Within r2SCAN+rVV10, the band of the Si-O stretch of OH bonded to Hf and Si (one mode per cell) at the reacting site after the step O-H* + Hf(NEt2)4 → O-Hf(NEt2)3* + HNEt2 on Q³ α-cristobalite SiO₂(101) surface (4.9 SiOH nm⁻²) (supercell cross-section 1.6 nm²) (remark: the product may have lower forms) is found to have a mean length of the bonds involved in the stretch of 1.649 Å, a bond-parallel Cartesian force constant k∥ between the two bonded atoms of 22.3 eV/Å² and a contribution of the assigned motion to the band of 80 %.
The band of the antisymmetric N-C stretch of CH3 bonded to N (2 modes per cell) at the reacting site after the step N-H* + Hf(NMe2)4 → N-Hf(NMe2)3* + HNMe2 on NH₂/NH-terminated β-Si₃N₄(0001) (6.0 NH₂ nm⁻², 6.0 NH nm⁻²) (supercell cross-section 1.5 nm²) was studied in GGA-PBEsol (remark: the product may have lower forms), where its mean length of the bonds involved in the stretch equals 1.443 Å.